Computed values

ScZrInGa (space group P4mm) / r2SCAN / density of states at the Fermi level 0.70 per eV per atom
Cs3Na(CO3)2 (space group P-3m1) / r2SCAN / atomic volume 18.5 Å3/atom